| formula | space group | theory | remark | result |
|---|---|---|---|---|
| Ba<sub>4</sub>Tc<sub>6</sub>O<sub>19</sub> | I23, cubic | r²SCAN | the magnetic order is undecided | largest site-resolved magnetic moment 0.66 Bohr magnetons; volume magnetization μ<sub>0M</sub> 0.00 T; energy by which FM order is favored over the best competing order -24 meV per magnetic atom |
| NaNi<sub>2</sub>O<sub>4</sub> | P2/m, monoclinic | r²SCAN+U | the magnetic order is undecided | largest site-resolved magnetic moment 0.97 Bohr magnetons; volume magnetization μ<sub>0M</sub> 0.15 T; energy by which FM order is favored over the best competing order 0.0 meV per magnetic atom |
| PaRhSn | P-62m, hexagonal | r²SCAN | the magnetic order is undecided | largest site-resolved magnetic moment 0.78 Bohr magnetons; volume magnetization μ<sub>0M</sub> 0.18 T; absolute DOS spin polarization at E<sub>F</sub> 75 %; energy by which FM order is favored over the best competing order 2 meV per magnetic atom |
| Mn<sub>3</sub>Ti<sub>2</sub>SnO<sub>12</sub> | Cmm2, orthorhombic | r²SCANh | - | largest site-resolved magnetic moment 2.55 Bohr magnetons; volume magnetization μ<sub>0M</sub> 0.19 T; energy by which FM order is favored over the best competing order -13 meV per magnetic atom |